surface reaction SiCl(CH3)2_ads → Si(CH3)2_ads + Cl_ads on single-crystal W(110)
functional: rev-vdW-DF2
remark: not checked against measurements
ΔE_rxn (species adsorbed separately): -0.74 eV